Computed values

amorphous In-Ga-Zn oxide (In:Ga:Zn = 2:3:1), Ga atom (bonded to 4 O at 1.77 to 1.87 Å), defect-free, quenched sample 7 / HSE06 on r2SCAN geometries (remark: such values missed their lab check; a learned potential made the glass) / quadrupole coupling C_Q of ⁷¹Ga: 21.6 MHz
amorphous Ga-Zn oxide (Ga:Zn = 2:1), Ga atom (bonded to 4 O; 2.97 Å from the defect) at an O vacancy holding one H (charge +1; as H on metal; the missing O was bonded to 2 Ga and 1 Zn; nearest metals Ga at 1.7 Å, Zn at 1.8 Å, Ga at 3.0 Å, Zn at 3.3 Å and Ga at 3.5 Å) / HSE06 on r2SCAN geometries (remark: such values missed their lab check; a learned potential made the glass) / quadrupole coupling C_Q of ⁷¹Ga: 17.9 MHz
amorphous oxide of Ga and Zn in the atomic ratio 5:1, Ga atom (bonded to 4 O; 2.93 Å from the defect) at an O vacancy (charge 0; the missing O was bonded to 2 Ga and 1 Zn; nearest metals Ga at 1.3 Å, Zn at 1.8 Å, Ga at 2.4 Å, Ga at 2.9 Å and Zn at 3.5 Å) / HSE06 on r2SCAN geometries (remark: such values missed their lab check; a learned potential made the glass) / quadrupole coupling C_Q of ⁷¹Ga: 32.9 MHz
amorphous indium gallium zinc oxide with an atomic ratio of In:Ga:Zn = 3:2:1, Ga atom (neighbours O at 1.85, 1.87, 1.88 and 2.24 Å; H at 1.71 Å; nearest metal In at 3.02 Å; 1.71 Å from the defect) at an O vacancy holding two H (charge 0; as two H on metals; the missing O was bonded to 1 In and 2 Ga; nearest metals Ga at 2.1 Å, In at 2.1 Å, Ga at 2.4 Å, Ga at 3.2 Å and In at 3.7 Å) / LAK on r2SCAN geometries (remark: such values missed their lab check; a learned potential made the glass) / quadrupole coupling C_Q of ⁷¹Ga: -5.1 MHz / field-gradient asymmetry η: 0.55